Q: What does harmonic transition-state theory on rev-vdW-DF2 give for the reaction Ru(dmpd)2* + O* → Ru(dmpd)* + CH3C(CH2)CHC(CH2)(CH3)O* on Ru(10-15) (dmpd: 2,4-dimethylpentadienyl) (remark: this method missed its lab check on barriers; a much lower path may exist; only an estimate, as no saddle converged)?
A: The log10 of the forward reaction rate per site in s⁻¹ at unit coverages and 200 °C is -16.6, the log10 of the forward reaction rate per site in s⁻¹ at unit coverages and 300 °C is -11.1, the log10 of the forward reaction rate per site in s⁻¹ at unit coverages and 400 °C is -7.3 and the log10 of the backward rate constant in site⁻¹ s⁻¹ at 300 °C and unit coverages is -14.4.